First-principles data

## 5-layer stack of WSe2 in AbA BcB CaC BcB AbA stacking, stacking notation starts at the bottom, capitals mark anions
r2SCAN+rVV10 results
remark: not checked against measurements
avg. ESP at layer 2 atoms minus avg. ESP at layer 1 atoms (bottom-up numbering): -40.0 mV
number of electrons transferred per unit area from layer 1 to layer 2 above it: 1.34 ×10¹² cm⁻²
avg. ESP at layer 3 atoms minus avg. ESP at layer 2 atoms (bottom-up numbering): -47.2 mV
number of electrons transferred per unit area from layer 2 to layer 3 above it: 1.46 ×10¹² cm⁻²
avg. ESP at layer 4 atoms minus avg. ESP at layer 3 atoms (bottom-up numbering): 47.2 mV
number of electrons transferred per unit area from layer 3 to layer 4 above it: -1.45 ×10¹² cm⁻²

## 5-layer stack of MoS2 in AbA BcB CaC BcB CaC stacking, stacking notation starts at the bottom, capitals mark anions
DFT (LDA) results
remark: not checked against measurements
avg. ESP at layer 2 atoms minus avg. ESP at layer 1 atoms (bottom-up numbering): -68.8 mV
avg. ESP at layer 3 atoms minus avg. ESP at layer 2 atoms (bottom-up numbering): -80.4 mV
avg. ESP at layer 4 atoms minus avg. ESP at layer 3 atoms (bottom-up numbering): 78.7 mV
avg. ESP at layer 5 atoms minus avg. ESP at layer 4 atoms (bottom-up numbering): -95.0 mV

## 4-layer stack of H-MoTe2 in AbA CaC AcA CbC stacking, stacking notation starts at the bottom, capitals mark anions
rev-vdW-DF2 results
remark: not checked against measurements
avg. ESP at layer 2 atoms minus avg. ESP at layer 1 atoms (bottom-up numbering): 64.2 mV
avg. ESP at layer 3 atoms minus avg. ESP at layer 2 atoms (bottom-up numbering): 0.0 mV
avg. ESP at layer 4 atoms minus avg. ESP at layer 3 atoms (bottom-up numbering): -64.2 mV

## stack of α-In2Se3 (fourfold side up), α-In2Se3 (fourfold side down) and α-In2Se3 (fourfold side down) (bottom to top) in AcBbA CbBaC AbBcA stacking, stacking notation starts at the bottom, capitals mark anions
rev-vdW-DF2 with spin-orbit coupling results
remark: not checked against measurements; rough, as the gap is nearly or fully closed
avg. ESP at layer 2 atoms minus avg. ESP at layer 1 atoms (bottom-up numbering): 155.9 mV
avg. ESP at layer 3 atoms minus avg. ESP at layer 2 atoms (bottom-up numbering): -799.8 mV